{"formula": "Ag6Si2O7", "sg": "P2/c", "xc": "r²SCAN", "E_f [eV per atom]": -1.29}
{"formula": "Mg₆Ni₂Ag", "sg": "Immm", "xc": "r²SCAN", "E_f [eV per atom]": -0.11}
{"formula": "GdRhPt", "sg": "Imma", "xc": "r²SCAN", "E_f [eV per atom]": -0.96}
{"formula": "NiCuZn₂", "sg": "P4/mmm", "xc": "r²SCAN", "E_f [eV per atom]": -0.17}
{"formula": "C₁₁H₁₄N₂O₆S", "sg": "P2₁", "xc": "r2SCAN+rVV10", "E_f [eV per atom]": -0.41}
{"formula": "NaLaP₂Se₆", "sg": "P1̄", "xc": "r2SCAN+rVV10", "E_f [eV per atom]": -0.95}
{"formula": "CaLaNi₆Pt₂B₂", "sg": "P6/mmm", "xc": "r²SCAN", "E_f [eV per atom]": -0.55}
{"formula": "C₁₃H₁₅F₃N₂OS", "sg": "P2₁", "xc": "r2SCAN+rVV10", "E_f [eV per atom]": -0.27}
{"formula": "CuCoGaF6", "sg": "P-31c", "xc": "r2SCAN+U", "E_f [eV per atom]": -2.27}
{"formula": "Sc₃CuAl₃Si₂", "sg": "P6̄2m", "xc": "r²SCAN", "E_f [eV per atom]": -0.66}
{"formula": "Ba8AgAu2", "sg": "C2/m", "xc": "r²SCAN", "E_f [eV per atom]": -0.30}
{"formula": "Bi₁₂PtCl₁₂", "sg": "P1", "xc": "r2SCAN+rVV10", "E_f [eV per atom]": -0.80}
{"formula": "Sr₂CaBN₃", "sg": "P4/mmm", "xc": "r²SCAN", "E_f [eV per atom]": -1.14}
{"formula": "NaMgIn(SO4)3", "sg": "R3c", "xc": "r²SCAN", "E_f [eV per atom]": -1.86}
{"formula": "NaIrF₅", "sg": "C2/c", "xc": "r²SCAN", "E_f [eV per atom]": -2.09}
{"formula": "Pa(HPO3)2", "sg": "P-3m1", "xc": "r2SCAN+rVV10", "E_f [eV per atom]": -2.33}
{"formula": "Ba₂RhPd₃Sn₄", "sg": "P4̄m2", "xc": "r²SCAN", "E_f [eV per atom]": -0.72}
{"formula": "CrPd₉Sn₂", "sg": "P4/mmm", "xc": "r²SCAN", "E_f [eV per atom]": -0.37}
{"formula": "LaCoS3", "sg": "Pnma", "xc": "r²SCAN", "E_f [eV per atom]": -1.45}
{"formula": "Mg₂Pd₃In₅", "sg": "Cmc2₁", "xc": "r²SCAN", "E_f [eV per atom]": -0.42}
{"formula": "Pd₆Cu₂Ge", "sg": "C2/m", "xc": "r²SCAN", "E_f [eV per atom]": -0.22}
{"formula": "CaMg3Rh2", "sg": "P6/mmm", "xc": "r²SCAN", "E_f [eV per atom]": -0.37}
{"formula": "Cs₄LaAc₃S₈", "sg": "R3̄m", "xc": "r2SCAN+rVV10", "E_f [eV per atom]": -2.19}
{"formula": "Co₅RhIr₄", "sg": "P1̄", "xc": "r²SCAN", "E_f [eV per atom]": 0.06}
{"formula": "Ba₂PdZn₂", "sg": "C2/m", "xc": "r²SCAN", "E_f [eV per atom]": -0.39}
{"formula": "Ta4Nb5Pd", "sg": "P4/mmm", "xc": "r²SCAN", "E_f [eV per atom]": -0.05}
{"formula": "ZrTiRu", "sg": "Cmcm", "xc": "r²SCAN", "E_f [eV per atom]": -0.51}
{"formula": "Y4CCl6", "sg": "Pbam", "xc": "r2SCAN+rVV10", "E_f [eV per atom]": -2.20}
{"formula": "MgZrTa", "sg": "Cmme", "xc": "r²SCAN", "E_f [eV per atom]": 0.06}
{"formula": "Ba₅Ga", "sg": "P4/mmm", "xc": "r²SCAN", "E_f [eV per atom]": -0.16}
{"formula": "MgGa₂Al₂", "sg": "C2/c", "xc": "r²SCAN", "E_f [eV per atom]": 0.03}
{"formula": "Ba6Au2NS", "sg": "P21/c", "xc": "r2SCAN+rVV10", "E_f [eV per atom]": -0.93}